amorphous InGaZnO4 (cooled at 270 K/ps), In atom (neighbours O at 2.11, 2.19, 2.21, 2.23 and 2.41 Å; H at 1.76 Å; nearest metal Ga at 3.01 Å; 1.76 Å from the defect) at interstitial H (charge -1; as H on metal; nearest metals In at 1.8 Å, In at 2.8 Å, Zn at 3.1 Å, Ga at 3.1 Å and Zn at 3.3 Å)
functional: HSE06 on r²SCAN geometries
remark: such values missed their lab check, which had only other elements; a learned potential made the glass; usually not the lowest form at this charge
¹¹⁵In quadrupolar coupling constant C_Q: -337 MHz
quadrupolar asymmetry parameter ηQ: 0.21